Computed values

Na4ScSbO6 in C2
functional: r2SCAN
distance to the next valence band: 0.11 eV

Rb2HfSi3O9 in P6_3/m
functional: r2SCAN
distance to the next valence band: 0.00 eV

CaAs4 in P41212
functional: r2SCAN+rVV10
distance to the next valence band: 0.00 eV

C18H8O2S2 in P2_1/c
functional: r2SCAN+rVV10
distance to the next valence band: 0.00 eV

TiNbSbO6 in P-1
functional: r2SCAN
distance to the next valence band: 0.36 eV

K9BiP4S16 in P2_12_12
functional: r2SCAN+rVV10
distance to the next valence band: 0.00 eV

FrRbAg2Te2 in P-3m1
functional: r2SCAN+rVV10
distance to the next valence band: 0.00 eV

RaMgCr2O8 in P-3m1
functional: r2SCAN
distance to the next valence band: 0.18 eV